Simulation summary

[RPBE] Ru (P63/mmc, #194), ordered alloy formed by replacing 1 out of every 16 Ru atoms with Se, neutral Ru15Se cell of symmetry Pm: mean lattice constant a (of the host's cell) = 2.740 Å, mean lattice constant c (of the host's cell) = 4.357 Å